Simulation summary

According to r²SCAN+rVV10, the etch step (*Ge)2(*GeH)Ge(OH) + HF(g) + H2O(g) → (*Ge)2(*GeH)GeF + H2O(g) + H2O(g) (HF replacing OH, with H2O as the proton's relay) on Ge(100)-(2×1), with one OH and one H on each dimer, and every OH on the same side of the row (at a site where one Ge atom starts bonded to O at 1.80, Ge at 2.44, Ge at 2.45, Ge at 2.51 Å, 1.28 nm² cell) has a product-state length of the new Ge-F bond of 1.76 Å.
According to r²SCAN+rVV10, the etch step F(g) → F (on the site's own Ge), with none of the surface's bonds parted (the first reaction of F• near the Ge-Ge back bond of (*Ge)2GeF2; once the site has reacted with 1 F2) on Si₀.₅Ge₀.₅(100)-(2×1) with one F per dimer atom (simulation cell with a 1.22 nm² cross-section parallel to the surface) (remark: its electronic state is in doubt; one random arrangement of the alloy) has a product-state length of the new Ge-F bond of 1.78 Å.